First-principles data

* gas-phase reaction MoO2Br2 + Si(OH)3(Si(OH)3) → MoO2(Si(OH)3)Br + SiBr(OH)3, second reactant: a molecular model of an oxygen vacancy, which is an Si-Si bond; surface modeled: silica: ωB97X-D3(BJ) Si-Br bond length in the second product (bond formed by the reaction) 2.22 Å, Mayer's bond order for the new silicon-bromine bond in the second-listed product 1.10, net charge on Si in the second product from Hirshfeld population analysis 0.51 e
* TS of the silylation TaBr5(g) + Si2Cl6(g) → Ta(SiCl3)Br4(g) + SiBrCl3(g), via the spin-singlet route: ωB97X-D3(BJ) length of the forming Si–Br bond 2.28 Å, Mayer bond order of the forming Si-Br bond 0.96
* gas-phase silylation reaction ScBr3 + Si2Cl6 → Sc(SiCl3)Br2 + SiBrCl3: ωB97X-D3(BJ) Si-Br bond length in the second product (bond formed by the reaction) 2.18 Å, Mayer's bond order for the new silicon-bromine bond in the second-listed product 1.25, net charge on Si in the second product from Hirshfeld population analysis 0.32 e